Simulation summary

ThOs$_{2}$P$_{2}$ (thorium osmium phosphide) (Pnma) / HSE06 with spin-orbit coupling / separation of the Weyl points nearest the Fermi level by HSE06: 0.00 Å⁻¹ / log10 of the conduction electrons per cm³ at 300 K by HSE06: 14.6
(021)-oriented Ba$_{2}$BiInSeS$_{4}$ surface (Cmc2$_{1}$) / r2SCAN+rVV10 (remark: perhaps lowered by a distortion) / surface energy: 0.66 J/m2
Sn$_{2}$Ir$_{3}$O$_{10}$ (tin iridium oxide) (Cmmm) / DFT-r2SCAN / shear modulus: 101 GPa / Young's modulus: 268 GPa
BaSrLaAlO$_{5}$ (Pnma) / DFT-HSE06 / calculated least direct gap: 4.94 eV / density: 5.70 g/cm³ / energy above competing phases: 68 meV/atom
Co4Ni15OsPt20 (I4/m) / DFT-PBEsol / volume: 13.0 Å³/atom
TlCl (thallium chloride) (I4$_{1}$/amd) / DFT-HSE06 / calculated band gap: 3.00 eV [experiment: TlCl (Pm-3m): band gap = 3.22 eV (indirect)]
Ac$_{2}$NiO$_{4}$ (actinium nickel oxide) (I4/mmm) / r2SCAN+U / calculated band gap: 2.16 eV
ZrOS (zirconium oxysulfide) (P2$_{1}$3) / DFT-r2SCAN / bulk modulus: 143 GPa
PbTiI6 (P-3m1) / r2SCAN+rVV10 / density: 4.74 g/cm³ / energy above competing phases: 18 meV/atom / cohesive energy: 2.88 eV/atom
LiAl$_{3}$As$_{2}$Se$_{2}$ (P$\bar{4}$m2) / r2SCAN+rVV10 / shear modulus: 29 GPa / Young's modulus: 74 GPa
SnMoO$_{4}$ (tin molybdenum oxide) (P2$_{1}$3) / DFT-r2SCAN / mean surface energy of the equilibrium shape: 0.25 J/m² / flatness of the equilibrium shape: 1 / elongation of the equilibrium shape: 1 / sphericity of the equilibrium shape: 0.95 / formation energy of a 5 nm particle: -1.859 eV per atom
BaHgSe$_{2}$ (barium mercury selenide) (Pca2$_{1}$), (010) facet / DFT-r2SCAN / surface energy: 0.31 J/m2